{"formula": "pristine p(2×2)-reconstructed Si(100) with buckled dimers", "case": "surface Si atom (bonded to 3 Si, and to N of the adsorbate; 0.2 Å below the adsorbate-free surface's top heavy atom) beside intact adsorbed SiH3(NEt2), coverage 0.85 per nm²", "xc": "PBEsol ΔSCF on r2SCAN+rVV10 geometries", "remark": "its lab check passed, but had no case like this; at best metastable, as a reacted form is lower", "Si 2p3/2 core-electron binding energy (CEBE) from the adsorbate-free substrate's vacuum level on a scale anchored to one measured line [eV]": 105.05, "Si 2p3/2 relative binding energy (substrate line set to zero) [eV]": 0.71}
{"formula": "SiO₂ (amorphous, dried, strained and exposed Si, free OH: 1.4/nm²)", "case": "surface Si atom (bonded to 3 O, and to C of the adsorbate; 1.4 Å below the adsorbate-free surface's top heavy atom) beside reacted AlMe2Cl (split into CH3AlCl (on O) and CH3 (on Si)), coverage 0.69 per nm²", "xc": "PBEsol ΔSCF on r2SCAN+rVV10 geometries", "remark": "its lab check passed, but had no case like this; one small patch, and a learned potential made the glass; the surface is metastable, as it has a lower form; other products may be lower", "Si 2p3/2 core-electron binding energy (CEBE) from the adsorbate-free substrate's vacuum level on a scale anchored to one measured line [eV]": 108.28, "Si 2p3/2 relative binding energy (substrate line set to zero) [eV]": -0.29}